aqueous species TiCl2(H2O)4²⁺, singlet octahedral complex
functional: B3LYP-D4/C-PCM with no outer waters
shortest titanium–chlorine bond length: 2.210 Å
greatest distance from Ti to a bonded Cl atom: 2.219 Å
shortest Ti–OH2 bond length: 2.023 Å
max. titanium–water bond length r(Ti–Ow): 2.078 Å